Simulation summary

| crystal | symmetry | system | functional | result |
|---|---|---|---|---|
| Rb2AuCl | No. 166 | - | HSE | computed band gap 3.16 eV |
| TaRu3Ge2 | No. 123 | - | PET-OMat-S (machine-learned potential) | atomic volume 14.7 Å³/atom |
| AgSn3 | No. 123 | - | r²SCAN | ρλ along the c-axis 8.180 10⁻¹⁶ Ω m² |
| AlZr2Sn | No. 139 | - | GGA-PBEsol | lowest zone-center optical phonon frequency (negative if imaginary) 125.9 1/cm |
| Zn3Te2Cl2 | No. 199 | - | HSE | computed minimum direct band gap 2.537 eV; hole effective mass mh* harmonically averaged over directions 1.816 m₀ |
| Ge2Sb2Se5 | R3m | - | rVV10 | atomic volume 27.1 Å³/atom |
| CaNi3ZnAl | No. 10 | -0.5% [100] uniaxial strain | HISS | electronic DOS in a window of about ±0.2 eV centered on the Fermi energy 0.360 states/eV per atom; strain energy 0.124 meV per atom; uniaxial normal stress (compression negative) -0.598 GPa |
| MgNiP | P-6m2 | - | GGA-PBEsol | formation energy from the elements -0.61 eV per atom |